Computed values

## Ca$_2$Mn$_3$O$_8$ [C2/m]
r2SCAN+U results
electron effective mass: 2.00 m_0

## LiCa$_2$AtO$_6$ [R-3]
DFT-r2SCAN results
electron effective mass: 0.99 m_0

## Sr6Bi2SbN [P21/c]
r2SCAN+rVV10 results
electron effective mass: 0.14 m_0

## NaLi2Sb [Fm-3m]
DFT-r2SCAN results
electron effective mass: 0.29 m_0

## Rb2AsF5 [Cmcm]
DFT-r2SCAN results
electron effective mass: 1.50 m_0

## Ag$_2$BiSbSe$_4$ [Imma]
DFT-r2SCAN results
electron effective mass: 0.24 m_0

## SrHf$_4$N$_6$ [Cmcm]
DFT-r2SCAN results
electron effective mass: 0.69 m_0

## C$_7$H$_6$CdN$_4$S$_2$ [P2$_1$/c]
r2SCAN+rVV10 results
electron effective mass: 13.00 m_0